DFT results

- ($\bar{1}$11)-oriented monoclinic ZrO$_{2}$ after surface hydroxylation (4.5 × 10¹⁴ OH/cm² in bridging sites), surface Zr atom (bonded to 6 O, and to N of the adsorbate; 1.6 Å below the adsorbate-free surface's top heavy atom) beside intact adsorbed NF3, θ = 0.75 nm⁻²: HSE06 ΔSCF on r2SCAN+rVV10 geometries (remark: its lab check passed, but had no case like this; at best metastable, as a reacted form is lower; less sure for a transition metal in a compound) Zr 3d5/2 CLS relative to the substrate component -0.24 eV
- Cu(111) (clean surface), C atom (bonded to O and Co; one of 2 alike) of intact adsorbed Co2(CO)8, θ = 1.14 nm⁻²: r2SCAN ΔSCF on r2SCAN+rVV10 geometries (remark: not checked against measurements; at best metastable, as a reacted form is lower) initial-state part of the C 1s shift (relative to C bonded to O and Co in gaseous Co2(CO)8, a mean over 6 such atoms, after adding the adsorbate-free surface's work function) -0.03 eV
- monoclinic hafnium(IV) oxide (P2$_{1}$/c, No. 14), nearest-neighbor S$_{\mathrm{O}}$–Vac$_{\mathrm{O}}$ pair, charge -1, spin 1/2, on the O site with 3 Hf at a mean 2.08 Å and the O site with 3 Hf at a mean 2.08 Å, about C1 symmetry, nucleus: O with 4 Hf at 2.14 to 2.26 Å, 2.14 Å from the atom with the most spin: r2SCAN on HSE06 geometries (remark: this charge is never the stable one) atomic spin population (Voronoi partitioning) 0.072 electrons
- β-Si3N4 (P63/m), C on Si's site next to Hf on Si's site, net spin 0 μB at charge -2 and 1 μB at charge -3: DFT-HSE06 (remark: it has rearranged away from the named sites) (2-/3-) triple acceptor level above the valence band 4.68 eV, (2-/3-) triple acceptor level below the conduction band 1.09 eV
- elemental silicon (Si) (Fd$\bar{3}$m, No. 227), Si-site Ta impurity at the Frank partial bounding an extrinsic stacking fault, Burgers vector 1/3⟨111⟩, line along ⟨110⟩, fault plane (111), core structure: 5/7 ring, with every atom fourfold, one defect per 15.4 Å of line: HSE06 on r2SCAN geometries (remark: the same calculation in r2SCAN missed its lab check) dislocation binding energy for a Fermi level 0.19 eV above the valence band maximum, positive if attractive 2.08 eV, dislocation binding energy for a Fermi level 0.8 eV above the valence band maximum, positive if attractive 2.15 eV
- dinickel silicide (Ni$_{2}$Si) (Pnma, No. 62), Cd$_{\mathrm{Si}}$, rich limits from the elemental reference phases or the onset of spontaneous vacancy formation, neglecting secondary compound phases: RPBE on r2SCAN geometries (remark: not checked against measurements) Cd impurity formation energy in the Ni-rich limit, referenced to bulk Cd 0.55 eV, Cd impurity formation energy in the Si-rich limit, referenced to bulk Cd 2.10 eV
- Ge–O bond cleavage in Ge(SiH$_{3}$)$_{3}$-OH (a cluster model of SiGe) by HCl in aqueous solution, 3 additional explicit water molecules, 1 M preassociated etchant, direct pathway without an adduct, not the lowest pathway found: ωB97M-V/C-PCM//B3LYP-D4 (remark: this method missed its lab check) free energy of activation ΔG$_{act}$ (25 °C, max. rise from reactants or any prior minimum) 19.5 kJ mol⁻¹
- Ni(tmeda) adsorbed on Si-terminated NiSi2(111) precovered with 5.2 Cl per nm², 1.15 nm² cell, tmeda: tetramethylethylenediamine: optB88-vdW//rev-vdW-DF2 (remark: the same calculation in rev-vdW-DF2 missed its lab check on clean surfaces) reaction energy to form it from solid nickel and gaseous CH$_{4}$, NH$_{3}$ and H$_{2}$ 3.54 eV, change in E$_{ads}$ with respect to the pristine surface (positive = less strongly bound) -0.25 eV
- one O$_{2}$ molecule on freestanding 1H-MoS$_{2}$ monolayer with a one-ring vacancy cluster of three Mo and three S atomic columns, dissociated, chemisorbed: r2SCAN+rVV10 (remark: one such state, which may not be the lowest) center-of-mass distance from the midplane of the sheet 0.00 Å, lateral center-of-mass offset from the defect center 0.99 Å, Bader charge of the molecule's atoms together -1.55 e, shortest contact distance d$_{min}$ from O in the molecule to Mo in the sheet 1.71 Å, O-O distance between the molecule's formerly bonded atoms 3.297 Å, maximal single-atom displacement in the host sheet 0.17 Å
- a free-standing (001) film of 6 cation layers cut from polar orthorhombic (Pca21) Hf0.5Zr0.5O2, polar axis c, Hf and Zr in alternate planes, with 1 × (Cl⁻ added on the positive face and H⁺ added on the negative face) per 26 Å² cell: r2SCAN on r2SCAN+rVV10 geometries (remark: not checked against measurements; rough, as the bare film leaves this phase) HCl uptake energy of the bare film, normalised to the number of charge pairs placed on its faces (negative if favourable) -0.956 eV
- carborundum (SiC) (F$\bar{4}$3m, No. 216), Cr_Si at the Si core of the Lomer edge dislocation, Burgers vector 1/2⟨110⟩, line along ⟨110⟩, glide plane (001), core structure: 5/7 ring, one defect per 12.3 Å of line: DFT-r2SCAN (remark: the crystal between the cell's cores is strongly sheared) shortest bond length of Cr at the dislocation core in the 0 charge state 1.98 Å, net atomic charge of Cr at the dislocation core from Löwdin population analysis, charge state 0 1.11 e, local magnetic moment of Cr at the dislocation core, charge state 0 (Hirshfeld partitioning) 2.12 μB, distance from the dislocation core center to the most stable site, q = 0 1.9 Å, ΔV/V (Voronoi) of its most favorable site in the clean core (q = 0) 14.5 %
- the aqueous cleavage of the Si-Si bond of Si(OH)3-SiH2SiH3 (a cluster model of silicon) by water, 3 further explicit waters, in pure water, associative path: ωB97M-V/SMD//B3LYP-D4 (remark: this method missed its lab check; in ωB97M-V/SMD it lies below a neighboring minimum, so is no barrier from that side) G$_{rel}$ of the 1st TS (forming Si–O bond, 25 °C, zero at separated reactants) 49.5 kJ mol⁻¹
- non-crystalline Ga-Zn oxide of metal composition Ga:Zn = 1:2, Ga atom (bonded to 4 O; 2.92 Å from the defect) at interstitial H (charge -1; as H on metal; nearest metals Zn at 1.6 Å, Zn at 1.7 Å, Zn at 2.3 Å, Zn at 2.5 Å and Ga at 2.9 Å): LAK on r2SCAN geometries (remark: such values missed their lab check; a learned potential made the glass; usually not the lowest form at this charge) ⁷¹Ga quadrupolar coupling constant C_Q 15.5 MHz
- missing oxygen atom in amorphous In-Al-Zn oxide with In, Al and Zn in the atomic ratio 3:1:2, avg. over sites: HSE06 (relaxed in HSE06) + transition-state theory with r2SCAN prefactors (remark: a learned potential made the glass; not checked against measurements) common logarithm of the vacancy jump frequency in s⁻¹ over the lowest barrier, charge state +2, at 100 °C 4.4, common logarithm of the vacancy jump frequency in s⁻¹ over the lowest barrier, charge state +2, at 250 °C 6.9
- amorphous In2O3, O atom (bonded to 4 In at 2.12 to 2.24 Å), defect-free, quenched sample 7: DFT-r2SCAN (remark: such values missed their lab check; a learned potential made the glass) ¹⁷O QCC (C_Q) -1.62 MHz, EFG tensor asymmetry 0.80
- Rh(acac)(CO)$_{2}$* → Rh(CO)$_{2}$* + acac* on Rh(111) with 15.9 Zn per nm² preadsorbed, 1.57 nm² cell, acac: acetylacetonate: harmonic transition-state theory on RPBE//rev-vdW-DF2 (remark: the saddle is mainly another motion than the bond's breaking; may be too fast, as any rise to the separated fragments isn't counted) log10 of the fraction of gas-phase collisions with the surface that lead to reaction at 300 °C -13.4
- alpha-aluminum(III) oxide, nearest-neighbor Ga$_{\mathrm{Al}}$–Si$_{\mathrm{Al}}$ pair, charge -1, atom: Si with 6 O at 1.79 to 1.86 Å, part of the defect: HSE06 ΔSCF on r2SCAN geometries (remark: such values missed their lab check; the frozen core may make Si's shifts 10 to 20% too large) Si 2p core-level shift with respect to Si_Al in the +1 charge state -1.08 eV
- CNH$_{2}$* on Al/Ru-terminated RuAl(110): rev-vdW-DF2 Bader charge on the adsorbate (net) -0.40 e, adsorption-induced work function change at a coverage of one adsorbate per 1.01 nm² -0.74 eV, wavenumber of the stiffest harmonic adsorbate mode 3510 cm^-1
- amorphous InGaZnO4 with 6.9 OH per nm², band of the torsion of OH bonded to Ga (one mode per cell) at the reacting site before the step O-H* + AlMe3 → O-AlMe2* + CH4, 1.2 nm² cell: DFT-PBEsol (remark: such values missed their lab check in r2SCAN+rVV10; one small patch, and a learned potential made the glass) harmonic wavenumber 576 cm^-1
- Ir(111), with a quarter layer of O in fcc hollows (2×2), surface O atom (bonded to Ir, and to Mo of the adsorbate; 0.9 Å above the adsorbate-free surface's top heavy atom) beside reacted MoOCl4 (split into Cl3MoO (on Ir and O) and Cl (on Ir)), coverage 0.98 per nm²: RPBE ΔSCF on r2SCAN+rVV10 geometries (remark: its lab check passed, but had no case like this; other products may be lower) BE(O 1s) relative to the Fermi edge with single-line experimental calibration 530.34 eV
- a-InGaZnO (In:Ga:Zn = 5:1:6), O atom (bonded to 1 In and 3 Zn; 2.91 Å from the defect) at an O vacancy holding one H (charge -1; as H on metal; the missing O was bonded to 1 In and 2 Zn; nearest metals Zn at 1.9 Å, Zn at 2.0 Å, In at 2.4 Å, In at 2.7 Å and Zn at 2.8 Å): HSE06 on r2SCAN geometries (remark: such values missed their lab check; a learned potential made the glass; metals trap two of the electrons, and in HSE06 such forms are almost never as stable as charge +1) ¹⁷O QCC (C_Q) 1.16 MHz
- bixbyite yttrium sesquioxide, nearest-neighbor Ge$_{\mathrm{Y}}$–Zr$_{\mathrm{Y}}$ pair, charge +1, spin 1/2, on the Y site with 6 O at a mean 2.28 Å and the Y site with 6 O at a mean 2.28 Å, about C1 symmetry, nucleus: O with 1 Zr at 2.00 Å and 2 Y at 2.21 to 2.30 Å, 3.04 Å from the atom with the most spin: r2SCAN on HSE06 geometries (remark: this charge is never the stable one; the sign means little, as η is near 1) e²qQ/h for ¹⁷O -1.10 MHz
- conversion of SiH$_{2}$F(SiH$_{3}$) and H$_{2}$O$_{2}$ to H$_{2}$O and SiHF(OH)(SiH$_{3}$) in an aqueous medium, un-ionized molecules at 1 M in pure water, without explicit solvation: ωB97M-V/C-PCM//B3LYP-D4 (remark: checked against only a few measurements) reaction Gibbs energy Δ$_{r}$G at 25 °C -436.0 kJ mol⁻¹
- a-InGaZnO (In:Ga:Zn = 4:1:1), O atom (bonded to 2 In and 2 Ga; 3.98 Å from the defect) at two interstitial H from a split H2 (charge 0; as one H on metal and a hydroxyl; the metals nearest to either H are In at 1.8 Å, In at 2.6 Å, In at 2.6 Å, In at 2.6 Å and In at 2.7 Å): LAK on r2SCAN geometries (remark: such values missed their lab check; a learned potential made the glass) ¹⁷O QCC (C_Q) 2.74 MHz